formula	case	functional	remark	quadrupole coupling eQVzz/h of ⁹¹Zr [MHz]
monoclinic zirconium oxide	Mg–Nb defect pair (Mg_Zr–Nb_Zr), charge -2, spin 1/2, about C1 symmetry, nucleus: Zr with 7 O at 2.06 to 2.28 Å, 3.44 Å from the atom with the most spin	DD-PBE0 on HSE06 geometries	not checked against measurements	-23.3